r2SCAN run on Ca5Mg4Al (P4/mmm) finished: density of states within about 0.2 eV of the Fermi energy = 0.686 states/eV per atom
PBEsol run on C15 HfMo2 (remark: doubtful: the average over energy may be far from the value at the Fermi level itself, and can even change the other way) finished: density of states within about 0.2 eV of the Fermi energy = 0.523 states/eV per atom
r²SCAN-L run on germanium diselenide (R-3m) finished: density of states within about 0.2 eV of the Fermi energy = 0.307 states/eV per atom, mean carrier speed at the Fermi energy = 2.921 10⁵ m/s
HSE06 run on TaAg8 (I4/mmm), -1.6% biaxial strain in the (001) plane finished: density of states within about 0.2 eV of the Fermi energy = 0.469 states/eV per atom
r2SCAN run on Zr4VB3N2 (R-3m) finished: density of states within about 0.2 eV of the Fermi energy = 0.239 states/eV per atom
TM run on HgCuBrI (P3m1) finished: density of states within about 0.2 eV of the Fermi energy = 0.954 states/eV per atom, mean carrier speed at the Fermi energy = 1.954 10⁵ m/s
r2SCAN run on Ba3Ga2Ge2 (Immm), -1.2% biaxial strain in the (001) plane finished: density of states within about 0.2 eV of the Fermi energy = 0.356 states/eV per atom, ΔE vs. the undeformed cell = 2.543 meV/atom, mean in-plane stress σ∥ (positive = tensile) = -1.004 GPa
r2SCAN run on Cu3AsS4 (P-43m), -2.4% biaxial strain in the (001) plane finished: density of states within about 0.2 eV of the Fermi energy = 0.249 states/eV per atom, ΔE vs. the undeformed cell = 6.578 meV/atom, mean in-plane stress σ∥ (positive = tensile) = -2.233 GPa
r2SCAN run on L12 PtNi3, -1% biaxial strain in the (111) plane finished: density of states within about 0.2 eV of the Fermi energy = 1.177 states/eV per atom, mean carrier speed at the Fermi energy = 3.071 10⁵ m/s, degree of spin polarisation around EF = -74.53 %, largest on-site spin moment = 0.901 Bohr magnetons
SCAN run on MnNiSn4 (P4/mmm) (remark: not the ground state) finished: density of states within about 0.2 eV of the Fermi energy = 0.400 states/eV per atom, degree of spin polarisation around EF = 4.71 %, largest on-site spin moment = 3.735 Bohr magnetons
PBEsol run on W2Co3PtNi2 (Pmm2), +1.5% uniaxial strain along [001], other dimensions held finished: density of states within about 0.2 eV of the Fermi energy = 0.807 states/eV per atom, ΔE vs. the undeformed cell = 3.458 meV/atom, σ (uniaxial, tension positive) = 5.933 GPa
PBEsol run on LaTaSbO6 (P312) finished: density of states within about 0.2 eV of the Fermi energy = 0.467 states/eV per atom
AM05 run on Cr3Rh4 (I4/mmm) finished: density of states within about 0.2 eV of the Fermi energy = 0.982 states/eV per atom
PBEsol run on MoNi5 (P-62m) finished: density of states within about 0.2 eV of the Fermi energy = 1.147 states/eV per atom
LDA run on Li2AuSb (F-43m), +0.75% uniaxial strain along [110] finished: density of states within about 0.2 eV of the Fermi energy = 0.088 states/eV per atom, ΔE vs. the undeformed cell = 0.135 meV/atom, σ (uniaxial, tension positive) = 0.378 GPa
PBEsol run on La3ZrIr2Rh2 (P4mm) finished: density of states within about 0.2 eV of the Fermi energy = 0.604 states/eV per atom